DFT results

Crystal, Space group, System, Method, Remark, Result
Al diffusion along the coincidence interface of Cu(111) with C-terminated 3C-SiC(-1-1-1), -, "matched at 13:9 surface cells, rotated by 13.9°, SiC strained by -1.4% and -1.4%", r2SCAN, this method missed its lab check; an idealized interface, segregation energy from its most stable site in bulk Cu (negative if bound) -0.27 eV
"P42/nmc-phase ZrO2 whose cation sites are 12.5% In and whose O sites are 3.12% vacant, the vacancies compensating the dopant", -, "stress-free, one quasi-random Zr28In4O62 cell", PBEsol, not checked against measurements, calculated band gap (counting any defect levels) 3.2 eV
the hcp Ru(0001) / C11b Re2Al(103) junction, -, "listed from the bottom up, matched at 18:6 surface cells, strained by up to 2.8%, close-packed rows parallel", r2SCAN, this method missed its lab check; an idealized interface; it has moments that may be an artifact; a lower structure may exist, work of adhesion (between the lower Ru and the upper Re2Al) 5.17 J/m²
phosphosilicate glass (PSG) with P:Si = 1:8 (Si32P4O74 model), -, "reaction P=O + NH3 → P(NH2)-OH of one molecule with one P=O bond, at one 1.45 Å bond picked for a low transition state, with the attacked P bonded to 4 O, and the double bond's O to 1 P", r²SCAN+rVV10, this method missed its lab check on reaction energies; the glass is a bond-switching model, "free energy of reaction (each gas at 1 bar, 25 °C) 0.93 eV; free energy of reaction (each gas at 1 bar, 400 °C) 1.55 eV; free energy of reaction (each gas at 1 bar, 900 °C) 2.33 eV"
"amorphous mixed oxide of indium, gallium and zinc in the atomic proportions 1:2:1", -, "O atom (bonded to 3 Ga and 1 Zn; 3.05 Å from the defect) at an O vacancy (charge +2; the missing O was bonded to 1 In and 2 Ga; nearest metals In at 1.8 Å, Ga at 2.1 Å, Ga at 2.9 Å, Zn at 3.2 Å and Ga at 3.3 Å)", HSE06 on r²SCAN geometries, such values missed their lab check; a learned potential made the glass, quadrupole coupling C_Q of ¹⁷O 4.01 MHz
ZnInGaO4, R3m, "Fe atom occupying an In lattice site, ordered model, neutral, 5 unpaired electrons, 1e20 defects/cm³, averaged over directions", PBEsol (partly with r²SCAN force constants) + T-matrix and Boltzmann transport, "the same calculation in r2SCAN missed its lab check; leaves out scattering by the defect's spin or reorientation; the real, disordered material conducts heat much less well", lattice thermal conductivity at 300 K (free paths limited by boundaries to 20 nm) 5.26 W/(m K); lattice thermal conductivity at 300 K (free paths limited by boundaries to 100 nm) 9.28 W/(m K); lattice thermal conductivity at 300 K (free paths limited by boundaries to 1000 nm) 15.7 W/(m K)
ligand exchange reaction [TiO(H2O)5]²⁺ + H4SiO4 → [Ti(H3SiO4)(OH)(H2O)4]²⁺ + H2O in water, -, "ligand, in any protonation state: silicate", ωB97M-V/SMD//B3LYP-D4 with no outer waters, "not checked against measurements, and ωB97M-V/SMD's mean absolute error on binding constants is 8.1 log units", log10 of the equilibrium constant at 25 °C -0.6; standard Gibbs energy of reaction at 25 °C 3.4 kJ/mol
a free-standing (110) film of 6 cation layers cut from tetragonal (P42/nmc) ZrO2, -, "indexed on a 3.6 × 3.6 × 5.2 Å cell, with 4 H2O taken up on each face per 26 Å² cell", HSE06 on r²SCAN+rVV10 geometries, not checked against measurements; some molecules are loosely bound and turn easily; sensitive to the arrangement of H, "magnitude of the difference between its faces' vacuum levels 0.00 eV; change in ionisation energy from the bare film (from the bulk band edge, mean of both faces) -1.38 eV"
Mo(PF3)4* dissociation to Mo(PF3)3* and PF3* on the silicon-terminated hexagonal MoSi2(10-11) surface, -, -, harmonic transition-state theory on RPBE//rev-vdW-DF2, -, "log10 of the forward rate constant in s⁻¹ (200 °C) 4.0; log10 of the forward rate constant in s⁻¹ (300 °C) 5.5; log10 of the forward rate constant in s⁻¹ (400 °C) 6.6; log10 of the backward rate constant in s⁻¹ (300 °C, per site at unit coverages) -6.6"
CH2NH2* fragmentation step giving CH2* + NH2* on an Mo(321) slab, -, -, harmonic transition-state theory on RPBE//rev-vdW-DF2, -, "log10 of the forward rate constant in s⁻¹ (200 °C) 6.5; log10 of the forward rate constant in s⁻¹ (300 °C) 7.6; log10 of the forward rate constant in s⁻¹ (400 °C) 8.5; log10 of the backward rate constant in s⁻¹ (300 °C, per site at unit coverages) -2.8"
gas-phase dissociative ionization e⁻ + Co(tBu-dad) → Co + tBu-dad⁺ + 2 e⁻, -, "tBu-dad: 1,4-di-tert-butyl-1,4-diazabutadiene", r²SCAN-D4//ωB97X-D3(BJ), not checked against measurements; a ground state's spin is unsure, thermochemical threshold energy at 0 K 10.37 eV
gaseous ZrCl, -, name: zirconium monochloride, PBE0-D3(BJ)//ωB97X-D3(BJ), not checked against measurements, anion vertical detachment energy 1.00 eV